First-principles data

When the nitrogen–germanium complex (NO–GeY) in cubic Y2O3 (charge +3, spin 1/2, on the Y site with 6 O at a mean 2.28 Å, about C1 symmetry, nucleus: N with 1 O at 1.35 Å, 1 Ge at 1.90 Å and 1 Y at 3.13 Å, part of the defect and with the most spin) is calculated with HSE, the ¹⁴N A-tensor eigenvalue of smallest magnitude is -4.30 MHz, the ¹⁴N principal hyperfine coupling constant (middle by magnitude) is -7.62 MHz, the A(¹⁴N) principal value (largest in magnitude) is 105 MHz and the core-polarization correction to the ¹⁴N Fermi-contact hyperfine coupling is -37.2 MHz.